Calculated properties

B at the Σ11 symmetric tilt grain boundary of bcc W with boundary plane (113) and tilt axis [11̄0], most energetically favourable site, 1 impurity atom per 1.00 nm² / DFT (r2SCAN) / shortest B-W distance from the solute: 2.23 Å / QTAIM charge of the B solute: -1.26 e / Voronoi volume of the B solute: 10.8 Å³